First-principles data

1. manganese at the coherent heterophase boundary joining the (111) plane of iridium to the (0001) plane of ruthenium, Γ = 1/0.77 atoms/nm², 1:1 interface supercell, twisted by 0°, Ru lattice strained 0.5% and 0.5%: RPBE (remark: the same calculation in r2SCAN missed its lab check; an idealized interface, with no sites tried inside the Ru; the conductor would break within itself first) change in ideal work of separation per segregant atom, Rice-Wang thermodynamic model, segregant on the Ir fracture surface (negative if embrittling) -0.29 eV
2. Pd-for-Al substitution at the (112)[11̄0] symmetric tilt grain boundary in the θ phase CuAl₂, area per solute atom of 0.83 nm²: PBEsol (remark: not checked against measurements; the fracture surfaces are metastable) effect of solute on work of separation, per solute atom, Rice-Wang (positive = cohesion-enhancing, negative = embrittling), without solute rearrangement to other surface sites 0.19 eV
3. C54 TiSi₂ with Zn substituted on Ti sites at the (131) twin boundary, one solute atom per 0.73 nm², Miller indices for the setting with short a, intermediate b and long c: RPBE (remark: not checked against measurements) effect of solute on work of separation, per solute atom, Rice-Wang (positive = cohesion-enhancing, negative = embrittling), without solute rearrangement to other surface sites -0.51 eV
4. tungsten at the Σ7 (321)[1̄11] symmetric tilt grain boundary in fcc copper, area per solute atom of 0.96 nm²: RPBE (remark: only its sign in r2SCAN was checked against measurements) effect of solute on work of separation, per solute atom, Rice-Wang (positive = cohesion-enhancing, negative = embrittling), without solute rearrangement to other surface sites 0.93 eV
5. Ni at the Σ5 (210)/[001] symmetric tilt GB in body-centred cubic Mo, area per solute atom of 0.89 nm²: RPBE (remark: only its sign in r2SCAN was checked against measurements) Δ(2γ_int) per solute atom in the Rice-Wang model, solute at its most stable site on either fracture surface (negative = embrittling) -0.19 eV
6. Cr at the Cu/TaN coincidence phase boundary, (111) plane of Cu against the N-terminated (0001) plane of WC-type TaN, 0.66 nm² of interface per solute atom, surface cell ratio 4:3, relative rotation 30°, residual TaN strain -0.6% / -0.6%: RPBE (remark: the same calculation in r2SCAN missed its lab check; an idealized interface, with no sites tried inside the TaN; the two sides sheared, so it depends on the coverage; the fracture surfaces are metastable) solute-induced change in the work of separation per solute atom in the Rice-Wang model, solute on the TaN side after fracture (negative = embrittling) -0.36 eV
7. Hf-segregated Mo(110)/TiN(001) coincidence interface, 0.84 nm² of interface per solute atom, surface cell ratio 12:10, relative rotation 26.2°, residual TiN strain -1.9% / -4.1%: r2SCAN (remark: this method missed its lab check; an idealized interface, with no sites tried inside the TiN; the fracture surfaces are metastable) change in ideal work of separation per segregant atom, Rice-Wang thermodynamic model, segregant on the Mo fracture surface (negative if embrittling) -0.36 eV, change in ideal work of separation per area, solute remaining on the Mo surface -0.07 J m-2
8. C in an interstitial site at the commensurate NiAl(110)/low-quartz SiO₂(0001) interface with O termination on the SiO₂ side, 1.74 nm² of interface per solute atom, surface cell ratio 15:8, relative rotation 30°, residual SiO₂ strain 2.9% / 0.8%: PBEsol (remark: the same calculation in r2SCAN missed its lab check; an idealized interface, with no sites tried inside the SiO2; the partner has distorted; the fracture surfaces are metastable; the conductor would break within itself first; the bare oxygen-rich face may have a lower form) solute-induced change in the work of separation per solute atom in the Rice-Wang model, solute on the NiAl side after fracture (negative = embrittling) -0.41 eV
9. interstitial H at the coincidence interface of Al-terminated θ-CuAl2(001) with Ti(0001), Γ = 1/1.08 atoms/nm², 3:15 interface supercell, twisted by 15°, Ti lattice strained 0.1% and -3.6%: RPBE (remark: the same calculation in r2SCAN missed its lab check; an idealized interface, with no sites tried inside the Ti; the partner has distorted; the interface was relaxed in a higher electronic state; the conductor would break within itself first; the fracture surfaces are metastable) change in ideal work of separation per segregant atom, Rice-Wang thermodynamic model, segregant on the Ti fracture surface (negative if embrittling) -0.51 eV
10. W at a Ni site of the [11̄0] Σ9 (221) symmetric tilt grain boundary in NiAl with the CsCl structure, area per solute atom of 0.74 nm²: PBEsol (remark: not checked against measurements; the cut leaves faces that lie above the crystal's plain ones) Δ(2γ_int) per solute atom in the Rice-Wang model, solute at its most stable site on either fracture surface (negative = embrittling) 0.11 eV
11. substitutional Cu on Mo sites at the MoSi₂(110)/TaN(0001) interface (tetragonal MoSi₂, Ta-terminated WC-type TaN), 0.71 nm² of interface per solute atom, surface cell ratio 4:9, relative rotation 0.1°, residual TaN strain 2.8% / 2.5%: PBEsol (remark: the same calculation in r2SCAN missed its lab check; an idealized interface, with no sites tried inside the TaN; the conductor would break within itself first) solute-induced change in the work of separation per solute atom in the Rice-Wang model, solute on the TaN side after fracture (negative = embrittling) 0.55 eV
12. Si at the Σ5 (310)/[001] symmetric tilt GB in body-centred cubic Ta, area per solute atom of 1.04 nm²: PBEsol (remark: only its sign in r2SCAN was checked against measurements; the cut leaves faces that lie above the crystal's plain ones) effect of solute on work of separation, per solute atom, Rice-Wang (positive = cohesion-enhancing, negative = embrittling), without solute rearrangement to other surface sites -0.46 eV
13. Cl impurity at the Σ9 (221)[11̄0] symmetric tilt grain boundary in body-centered cubic W, area per solute atom of 0.90 nm²: r2SCAN (remark: only its sign was checked against measurements) Δ(2γ_int) per solute atom in the Rice-Wang model, solute at its most stable site on either fracture surface (negative = embrittling) -4.53 eV, W_sep(segregated) − W_sep(clean), solute at the lowest-energy site on either fracture surface -0.80 J m-2
14. silicon replacing Hf at the (011) twin boundary in monoclinic HfO₂, defect charge 0, 1 atom per 1.13 nm² of GB plane: DD-PBE0 (remark: not checked against measurements; the cut leaves faces that lie above the crystal's plain ones) Δ(2γ_int) per solute atom in the Rice-Wang model, solute at its most stable site on either fracture surface (negative = embrittling) -0.15 eV
15. Mg_Rh at the Σ5 (310)[001] STGB of CsCl-type RhAl, area per solute atom of 0.84 nm²: PBEsol (remark: not checked against measurements) Δ(2γ_int) per solute atom in the Rice-Wang model, solute at its most stable site on either fracture surface (negative = embrittling) -2.34 eV
16. Cu substituting for Ir at the coincidence interface of IrAl(110) with Ta-terminated WC-type TaN(0001), one solute atom per 1.14 nm², matched at 9:16 surface cells, rotated by 5.9°, TaN strained by -0.4% and -4.2%: RPBE (remark: the same calculation in r2SCAN missed its lab check; an idealized interface, with no sites tried inside the TaN; the conductor would break within itself first) solute-induced change in the work of separation per solute atom in the Rice-Wang model, solute on the TaN side after fracture (negative = embrittling) 0.04 eV